Crystal & Case & Method & Remark & Quadrupole interaction constant eQV_zz/h for zirconium-91 [MHz] & Asymmetry parameter η & Voronoi spin population of the atom [electrons] & PAW-sphere s spin population of the atom [electrons] & Np↑ − Np↓ in the atom's PAW sphere [electrons] & Nd↑ − Nd↓ in the atom's PAW sphere [electrons] \\
\hline
baddeleyite (O2Zr) & Zn_Zr, charge -1, spin 1/2, about C1 symmetry, nucleus: Zr with 7 O at 2.02 to 2.33 Å, 4.67 Å from the atom with the most spin & DFT-HSE06 & this charge is never the stable one & -24.3 & 0.19 & 0.002 & 0.001 & 0.001 & 0.001 \\